The (112) facet of strontium copper silicide (SrCu₂Si₂) (I4/mmm, #139) was studied in r2SCAN, where its work function equals 3.9 eV.